fluorinated monoclinic HfO2(-111), with 18.3 F per nm², F atom (bonded to C; one of 2 alike) of intact adsorbed CHF3, coverage 0.76 per nm² by r2SCAN+rVV10 (remark: the surface is metastable, as it has a lower form) -> fluorine–carbon bond length 1.32 Å, Δz above the uppermost heavy atom of the adsorbate-free surface 1.2 Å
clean AlN(10-10) slab, F atom (bonded to C; one of 2 alike) of intact adsorbed CF2, coverage 1.08 per nm² by r2SCAN+rVV10 (remark: at best metastable, as a reacted form is lower) -> fluorine–carbon bond length 1.39 Å, Δz above the uppermost heavy atom of the adsorbate-free surface 2.0 Å
(0001) face of ruthenium with 25% of its hcp hollows filled by oxygen in a 2×2 superstructure, F atom (bonded to C) of intact adsorbed CH2F2, coverage 0.99 per nm² by r2SCAN+rVV10 -> fluorine–carbon bond length 1.34 Å, Δz above the uppermost heavy atom of the adsorbate-free surface 3.3 Å
TiO2(110) (rutile, clean surface), F atom (in C5HF6O2; bonded to C; one of 6 alike) of reacted hexafluoroacetylacetone (enol) (split into C5HF6O2 (on Ti) and H (on O)), coverage 0.87 per nm² by r2SCAN+rVV10 (remark: other products may be lower) -> fluorine–carbon bond length 1.33 Å, Δz above the uppermost heavy atom of the adsorbate-free surface 2.9 Å